Calculations on the gas-phase dissociative electron attachment e⁻ + AlMe(SH) → AlMe + SH⁻ with PBE0-D3(BJ)//ωB97X-D3(BJ) (remark: not checked against measurements) yield a thermochemical threshold at 0 K of 0.52 eV.
With B2GP-PLYP-D3(BJ)//ωB97X-D3(BJ), we obtain for the gas-phase dissociative ionization e⁻ + GeCl2(NMe2)2 → GeCl2(NMe2)⁺ + NMe2 + 2 e⁻ (remark: not checked against measurements) a thermochemical threshold at 0 K of 10.36 eV.
Calculations on electron ionization of gaseous W(CO)(N₂) with neutral loss of W(CO) to leave N₂⁺ and 2 free electrons with ωB97M-V//ωB97X-D3(BJ) (remark: not checked against measurements; unsure, as CCSD(T) disagrees; a ground state's spin is unsure) yield a thermochemical threshold at 0 K of 16.68 eV.
Calculations on the gas-phase dissociative ionization e⁻ + RhMe(CO)2 → Rh(CO)2⁺ + CH3 + 2 e⁻ with CCSD(T)//ωB97X-D3(BJ) (remark: not checked against measurements; a ground state's spin is unsure) yield a thermochemical threshold at 0 K of 10.14 eV.
With PBE0-D3(BJ)//ωB97X-D3(BJ), we obtain for the gas-phase ion-pair formation e⁻ + WOF2 → WOF⁺ + F⁻ + e⁻ (remark: not checked against measurements) a thermochemical threshold at 0 K of 11.49 eV.
With r2SCAN-D4//ωB97X-D3(BJ), we obtain for the gas-phase dissociative electron attachment e⁻ + SeH(NHMe) → SeH⁻ + NHMe (remark: not checked against measurements) a thermochemical threshold at 0 K of -0.10 eV.
With PBE0-D3(BJ)//ωB97X-D3(BJ), we obtain for the gas-phase ion-pair formation e⁻ + Ni(PMe3) → Ni⁻ + PMe3⁺ + e⁻ (remark: not checked against measurements; the double hybrid and the other functionals disagree; a ground state's spin is unsure) a thermochemical threshold at 0 K of 7.63 eV.
With r2SCAN-D4//ωB97X-D3(BJ), we obtain for H⁺ fragment ion production via e⁻ + HOCl → ClO + H⁺ + 2e⁻ in the gas phase (remark: not checked against measurements) a thermochemical threshold at 0 K of 17.37 eV.
With CCSD(T)//ωB97X-D3(BJ), we obtain for Cl⁺ fragment ion production via e⁻ + MoCl₂Br₃ → MoClBr₃ + Cl⁺ + 2e⁻ in the gas phase (remark: not checked against measurements; some of this molecule's thresholds have a large triples correction) a thermochemical threshold at 0 K of 14.75 eV.
With r2SCAN-D4//ωB97X-D3(BJ), we obtain for the gas-phase dissociative electron attachment e⁻ + NO3 → NO2⁻ + O (parent molecule: the neutral radical of the nitrato ligand) (remark: not checked against measurements) a thermochemical threshold at 0 K of 0.55 eV.
Calculations on the gas-phase ion-pair formation e⁻ + Ru(CO)2(PMe3) → Ru(CO)(PMe3)⁻ + CO⁺ + e⁻ with B2GP-PLYP-D3(BJ)//ωB97X-D3(BJ) (remark: not checked against measurements) yield a thermochemical threshold at 0 K of 15.22 eV.
Calculations on the gas-phase dissociative ionization e⁻ + ZrCl3(NHMe) → ZrCl2(NHMe)⁺ + Cl + 2 e⁻ with r2SCAN-D4//ωB97X-D3(BJ) (remark: not checked against measurements) yield a thermochemical threshold at 0 K of 11.90 eV.
Calculations on the gas-phase dissociative ionization e⁻ + Ti(O)H → TiH + O⁺ + 2 e⁻ with ωB97M-V//ωB97X-D3(BJ) (remark: not checked against measurements) yield a thermochemical threshold at 0 K of 20.69 eV.
Calculations on the dissociation of an isolated WBr₄ molecule into WBr₃ and Br⁻ upon capture of a free electron with B2GP-PLYP-D3(BJ)//ωB97X-D3(BJ) (remark: not checked against measurements) yield a thermochemical threshold at 0 K of 0.23 eV.
Calculations on electron ionization of gaseous Ru(CO)₄(NH₃) with neutral loss of Ru(CO)₄ to leave NH₃⁺ and 2 free electrons with ωB97M-V//ωB97X-D3(BJ) (remark: not checked against measurements) yield a thermochemical threshold at 0 K of 11.00 eV.
With B2GP-PLYP-D3(BJ)//ωB97X-D3(BJ), we obtain for the gas-phase dissociative ionization e⁻ + Al(NMe3) → Al⁺ + NMe3 + 2 e⁻ (remark: not checked against measurements) a thermochemical threshold at 0 K of 6.53 eV.
With ωB97M-V//ωB97X-D3(BJ), we obtain for the gas-phase dissociative electron attachment e⁻ + GeHMe2Cl → GeHMeCl⁻ + CH3 (remark: not checked against measurements) a thermochemical threshold at 0 K of 1.25 eV.
With ωB97M-V//ωB97X-D3(BJ), we obtain for the gas-phase dissociative electron attachment e⁻ + SbEt → Sb⁻ + C2H5 (remark: not checked against measurements) a thermochemical threshold at 0 K of 0.87 eV.
With r2SCAN-D4//ωB97X-D3(BJ), we obtain for the gas-phase ion-pair formation e⁻ + Ge(NMe2) → Ge⁺ + NMe2⁻ + e⁻ (remark: not checked against measurements) a thermochemical threshold at 0 K of 10.68 eV.
Calculations on the Cl⁻ + Mn(CO)₂⁺ ion-pair channel of gas-phase MnCl(CO)₂ under electron impact with r2SCAN-D4//ωB97X-D3(BJ) (remark: not checked against measurements) yield a thermochemical threshold at 0 K of 7.44 eV.
With PBE0-D3(BJ)//ωB97X-D3(BJ), we obtain for the gas-phase dissociative electron attachment e⁻ + Al(EtCp)Me → AlMe + EtCp⁻ (remark: not checked against measurements) a thermochemical threshold at 0 K of 0.47 eV.
With PBE0-D3(BJ)//ωB97X-D3(BJ), we obtain for the Cl⁻ + CoCl(C₂H₄)⁺ ion-pair channel of gas-phase CoCl₂(C₂H₄) under electron impact (remark: not checked against measurements) a thermochemical threshold at 0 K of 7.63 eV.
Calculations on the gas-phase dissociative electron attachment e⁻ + Hdmamp → (CH3)2NCHC(CH3)2OH + H⁻ (parent molecule: 1-dimethylamino-2-methyl-2-propanol) with PBE0-D3(BJ)//ωB97X-D3(BJ) (remark: not checked against measurements) yield a thermochemical threshold at 0 K of 3.14 eV.
With r2SCAN-D4//ωB97X-D3(BJ), we obtain for the gas-phase dissociative electron attachment e⁻ + MoCp2Me2 → MoCp2Me⁻ + CH3 (remark: not checked against measurements) a thermochemical threshold at 0 K of 1.00 eV.